Calculated properties

| Compound | Symmetry | Case | Functional | Remark | Result |
|---|---|---|---|---|---|
| Ru4Rh3 | P63/m, no. 176 | - | MS-PBEl | - | density of states within about 0.4 eV of the Fermi level 1.009 states/eV per atom |
| CdSnAsSb | R3m, no. 160 | Cd-site Zn (Zn_Cd), 1 in 7 | DFT (LDA) | - | density of states within about 0.4 eV of the Fermi level 0.122 states/eV per atom |
| Ge5Si2C | Cm, no. 8 | neutral C-site vacancy (V_C), 32-atom cell | DFT-PBEsol | - | density of states within about 0.4 eV of the Fermi level 0.169 states/eV per atom |
| Sr8PtBi5 | I-4, no. 82 | neutral Pt self-interstitial (Pt_i), 28-atom cell | DFT-HSE06 | - | density of states within about 0.4 eV of the Fermi level 0.144 states/eV per atom |
| Pt4NiCu11 | Fmmm, no. 69 | neutral Cu-site vacancy (V_Cu) (site 3 of 5), 32-atom cell | r2SCAN+SOC | - | density of states within about 0.4 eV of the Fermi level 0.640 states/eV per atom |
| ScIrBi | F-43m, no. 216 | - | DFT-HSE06 | - | density of states within about 0.4 eV of the Fermi level 0.605 states/eV per atom |
| InAlTe3 | R3m | Co substituting for Al, 1 in 7 | r2SCAN+rVV10 | doubtful: the result may have an error that comes from the set-up or the analysis | density of states within about 0.4 eV of the Fermi level 0.072 states/eV per atom |
| Hf2Zr3C2N3 | Cm, no. 8 | neutral Zr on the Hf site (Zr_Hf) (next to 6 N), 30-atom cell | DFT-r2SCAN | - | density of states within about 0.4 eV of the Fermi level 0.222 states/eV per atom |
| Ir3Ni4 | I4/mmm | - | OFR2 | - | density of states within about 0.4 eV of the Fermi level 1.517 states/eV per atom |
| YRhPt | Imma, no. 74 | - | r2SCAN+SOC | - | density of states within about 0.4 eV of the Fermi level 0.698 states/eV per atom |
| Ge2Sn3SiC6 | P1 | - | DFT-PBEsol | - | density of states within about 0.4 eV of the Fermi level 0.107 states/eV per atom |
| Lu4AlGa3C4 | Cm, no. 8 | - | DFT-r2SCAN | - | density of states within about 0.4 eV of the Fermi level 0.113 states/eV per atom; shear modulus (Hill average) 88.71 GPa; Young's modulus (Hill average) 211.7 GPa; energy of mixing from LuAlC and LuGaC in the Cmcm structure -1.710 meV/atom; Poisson's ratio (Hill average) 0.193; longitudinal speed of sound in a polycrystal 5.082 km/s |